First-principles data

We ran r2SCAN on r2SCAN+rVV10 geometries on a surface Si atom (bonded to 2 O and C, and to C of the adsorbate; 2.2 Å below the adsorbate-free surface's top heavy atom) beside reacted AlEt3 (split into C4H10Al (on O) and C2H5 (on Si)) on amorphous SiO2 surface at a coverage of 4.1 Si-CH3 groups per nm² (coverage 0.69 per nm²) (remark: one small patch, and a learned potential made the glass; other products may be lower) and found that its Bader charge on Si in the ground state is 3.00 e and its Bader charge of Si with the core hole (hole charge included) is 2.54 e.